When the etch step (*O)3SiF + HF(g) → (*O)2SiF2 + *OH (HF breaking the Si-O back bond) on a-SiO2 with F at an areal density of 4.1 × 10¹⁴ cm⁻² (at the Si atom initially bonded to one F (1.56 Å) and three O (1.61, 1.62, 1.64 Å), 1.64 Å bond cleaved, 1.45 nm² surface cell) is calculated with transition-state theory on HSE06-D3(BJ)//r2SCAN+rVV10 with a CCSD(T) cluster correction (remark: r2SCAN+rVV10 missed its lab check on barriers; one patch of a glass that a learned potential made; one site of one small amorphous model; the surface is metastable, as it has a lower form), the log10 of the rate of passage through the TS in s⁻¹ per free site from the gas-phase reactant at 1 Torr and 25 °C is -16.9, the log10 of the rate of passage through the TS in s⁻¹ per free site from the gas-phase reactant at 1 Torr and 250 °C is -8.6, the log10 of the rate of passage through the TS in s⁻¹ per free site from the gas-phase reactant at 1 Torr and 600 °C is -4.1, the base-10 logarithm of the first-order rate constant in s⁻¹ for reaction of the adsorbed reactant at 25 °C is -10.8 and the base-10 logarithm of the first-order rate constant in s⁻¹ for reaction of the adsorbed reactant at 250 °C is -1.2.